{"formula": "Cr4Al2SiC", "sg": "P-6m2", "xc": "r2SCAN meta-GGA", "remark": "doubtful", "net magnetization [μ_B/atom]": 0.8}
{"formula": "Mn2B3", "sg": "Cmcm", "case": "(001)-layered antiferromagnetic order", "xc": "HSE06 hybrid DFT", "net magnetization [μ_B/atom]": 0.0}
{"formula": "IrCo4", "sg": "C2/m", "xc": "SOGGA", "net magnetization [μ_B/atom]": 1.2}
{"formula": "Cu2CrGeSe4", "sg": "I-42m", "case": "(001) plane strained biaxially by +3%, remaining dimensions unchanged", "xc": "GGA-PBEsol", "net magnetization [μ_B/atom]": 0.5}
{"formula": "MnRuZnGa", "sg": "F-43m", "case": "up-up-down-down antiferromagnetic order", "xc": "r2SCAN meta-GGA", "net magnetization [μ_B/atom]": 0.0}
{"formula": "Fe2Co", "sg": "P-3m1", "case": "(0001) plane strained biaxially by +2.4%, remaining dimensions unchanged", "xc": "GGA-PBEsol", "net magnetization [μ_B/atom]": 2.3}
{"formula": "Co3Ag4Cu5", "sg": "P3m1", "xc": "TM", "net magnetization [μ_B/atom]": 0.4}
{"formula": "CdCoF5", "sg": "Immm", "case": "shear strain of +1.2% between the [010] and [001] directions", "xc": "HSE06 hybrid DFT", "remark": "doubtful: two programs disagree under PBEsol", "net magnetization [μ_B/atom]": 0.6}
{"formula": "FeV2InN", "sg": "P4/mmm", "xc": "PBEsol+SOC", "net magnetization [μ_B/atom]": 0.4}
{"formula": "AmCl2", "sg": "P21/c", "xc": "HSE06 hybrid DFT", "net magnetization [μ_B/atom]": 2.3}
{"formula": "MnFe3Co3Pt", "sg": "Pmm2", "case": "+1.6% (010) biaxial strain", "xc": "GGA-PBEsol", "net magnetization [μ_B/atom]": 1.9}
{"formula": "NiCu", "sg": "Pm-3m", "case": "lattice parameters set to IrCu values", "xc": "optB86b-vdW", "net magnetization [μ_B/atom]": 0.1}